Calculated properties

r²SCAN gives AlGaN2 (R3m) (remark: doubtful: it includes the strain energy of another functional's geometry) an energy relative to the P-4m2 ordering of 5.873 meV/atom.
DFT-LDA gives Ga2PN (P-4m2) (P222 ordering) an energy relative to the P-4m2 ordering of 0.001 meV/atom.
r²SCAN+D3(BJ) gives CuPt-ordered Ga2PAs (R3m) (remark: doubtful: it includes the strain energy of another functional's geometry) an energy relative to the P-4m2 ordering of 1.507 meV/atom.
GGA-PBE gives ZnCdS2 (F-43m) an energy relative to the P-4m2 ordering of 14.37 meV/atom.